Computed values

[MS1] Pd4AgZn5 intermetallic [P4/mmm]: density of states within about 0.4 eV of the Fermi level = 0.250 states/eV per atom
[N12] LaPd4Sn6 intermetallic, slab cut parallel to the (001) plane, thickness ≈ 10 Å, indices referred to the ordered cell, Pb substituted for the outermost Sn: density of states within about 0.2 eV of the Fermi level = 0.481 states/eV per atom
[r2SCAN+rVV10+SOC] ScTiPd2 intermetallic [P4/mmm], Ti_{Sc}^× center, 32 atoms per supercell: density of states within about 0.4 eV of the Fermi level = 1.079 states/eV per atom
[TPSSh] Sc2AgAuSn2S8 [Imm2]: energy of mixing from ScAgSnS4 and ScAuSnS4 in the Imma structure = 0.066 meV/atom